Calculated properties

Cd$_5$Zn$_2$S$_7$ (Cm), neutral cadmium vacancy (site 3 of 5), simulation box of 28 atoms
functional: HSE06
theoretical widest gap near the Fermi level: 2.327 eV
theoretical gap between filled and empty levels: 0.000 eV

Zr$_3$AgZn$_2$ (P4/mmm), niobium at the zirconium position (13-fold site), substitution level 1/12
functional: PBEsol
substitution energy: 0.6 eV

CoIn$_6$Bi$_2$(10$\bar{1}$0) surface (P$\bar{6}$2m), 20.7 Å thick film
functional: r2SCAN
mean distance to the nearest neighbour: 2.798 Å
shortest distance between two atoms: 2.637 Å

LaPdCuGa(11$\bar{2}$0) surface (R3m), 8.7 Å thick film
functional: WC
density of states within about 0.2 eV of the Fermi level: 0.767 states/eV per atom